Calculated properties

## Mg3Se2Te [Imm2, No. 44]
HSE06 results
bulk modulus: 44 GPa

## ordered W0.5Mo0.5O3 [R3m, No. 160], -1% uniaxial deformation along [0001]
PBEsol results
lowest optical phonon at the zone centre (negative if imaginary): -42.28 cm⁻¹

## hexagonal GST-147 [P-3m1, No. 164], +0.8% uniaxial deformation along [1-100]
r2SCAN+rVV10 results
mean transverse strain: -0.258 %

## SrCo2In2 [I4/mmm, No. 139]
MS2 results
density of states within about 0.2 eV of the Fermi level: 0.483 states/eV per atom

## Al3N2P [Imm2], +0.8% biaxial strain in the (001) plane
r²SCAN results
energy relative to the unstrained cell: 1.086 meV/atom
mean in-plane stress, positive in tension: 1.690 GPa

## alpha-titanium [P63/mmc, No. 194], -1% uniaxial deformation along [11-20]
MACE-MPA-0 (machine-learned potential) results
lowest optical phonon at the zone centre (negative if imaginary): 109.9 cm⁻¹

## BaMgCd [P-6m2, No. 187]
PET-OMAD-S (machine-learned potential) results
bulk modulus: 20 GPa

## Au3Ge [Pm-3m]
PBEsol results
Drude plasma energy (mean over directions): 6.269 eV
resistivity times mean free path, ρλ (mean over directions): 11.88 10⁻¹⁶ Ω m²
Poisson's ratio (Hill average): 0.472
longitudinal speed of sound in a polycrystal: 3.039 km/s
transverse speed of sound in a polycrystal: 0.703 km/s
elastic Debye temperature: 92.38 K

## La3NOS2 [C2/m, No. 12]
SevenNet-l3i5+D3(BJ) (machine-learned potential) results
remark: without LO-TO splitting
top optical phonon: 553 cm⁻¹

## Hf2CuGe [P4/mmm, No. 123]
r²SCAN results
density: 11.86 g/cm³
mean distance to the nearest neighbour: 2.850 Å
lattice constant a: 4.289 Å
lattice constant c: 3.753 Å
mean distance from the Hf site to its 12 nearest neighbours: 2.911 Å

## Hf4In [Immm, No. 71]
r²SCAN results
lattice constant a: 3.287 Å
lattice constant b: 4.306 Å
lattice constant c: 15.67 Å
density: 12.41 g/cm³
mean distance to the nearest neighbour: 3.071 Å
mean distance from Hf to its 12 nearest neighbours: 3.154 Å

## Tl2SnPbS3 [Cm]
PBEsol results
computed band gap: 0.00 eV